With optB88-vdW, we obtain for a (110)-oriented Ca3BN3 surface (No. 123) (slab thickness = 5.1 Å) an ionisation energy of 2.76 eV.
Calculations on Hf3Ti2MoN6 (P-62m) with GGA-PBEsol (remark: doubtful: it includes the strain energy of another functional's geometry) yield a mixing energy relative to HfTiN2 and HfMoN2 in the P-6m2 structure of -42.07 meV/atom.
With r²SCAN, we obtain for In2GaAs3 (No. 8) an a-axis lattice constant of 7.307 Å, a b-axis lattice constant of 12.63 Å, a c lattice constant of 4.205 Å, a crystallographic density Dx of 5.483 g/cm3, a mean NN distance of 2.519 Å and a mean nearest-neighbour (NN) distance of indium for a coordination number of 4 of 2.635 Å.
Calculations on neutral H at an interstitial site in C15 ZrV2 (calculated in a cell of 24 atoms) with r²SCAN yield a largest displacement magnitude among host-lattice atoms of 0.107 Å.
With PBE+D3, we obtain for a 2D sheet of InS (No. 194) (thickness of 2 layers) a CBM depth below vacuum of 4.89 eV.
With GGA-PBEsol, we obtain for a (11-20)-oriented hexagonal Y2O2S surface (No. 164) (slab thickness = 7.5 Å) an ionisation energy of 4.57 eV.
Calculations on Cs3As2I9 (No. 164) with GGA-PBEsol yield a volume per atom of 40.6 Å³/atom.
Calculations on a (100)-oriented Cu2NI surface (No. 5) (slab thickness = 4.7 Å) with RPBE yield an ionisation energy of 5.34 eV.